Simulation summary

r2SCAN shifted to the HSE06 gap run on LaCu3Se3 (space group P-31m, trigonal) finished: static refractive index n(0) = 2.97, high-frequency relative permittivity = 8.80, n(589 nm) = 3.54, optical birefringence (λ → ∞) = 0.132, birefringence Δn at 589 nm = 0.260, lowest photon energy with direct absorption coefficient α_dir ≥ 1 μm⁻¹ = 2.29 eV